Q: What does r2SCAN+rVV10 give for the reaction O-H* + SiH2(NEt2)2 → O-SiH2(NEt2)* + HNEt2 (SiH2(NEt2)2 = bis(diethylamino)silane) at a full inhibitor layer of (dimethylamino)trimethylsilane (bound by SiMe3(NMe2) + H* → SiC3H9* + C2H7N; 0.7 per nm²) on methyl-functionalized amorphous SiO2 (model of SiOCH) with 2.8 Si-CH3/nm² and 1.4 OH/nm² (1.45 nm² of surface per supercell) (remark: an unconfirmed saddle; one patch of a glass that a learned potential made; the slab may have a lower form)?
A: The atoms-in-molecules (AIM) charge of the reacting O atom at the transition state is -1.59 e, the atoms-in-molecules (AIM) charge of the reacting H atom at the transition state is 0.50 e, the atoms-in-molecules (AIM) charge of the reacting Si atom at the transition state is 2.98 e and the atoms-in-molecules (AIM) charge of the reacting N atom at the transition state is -1.37 e.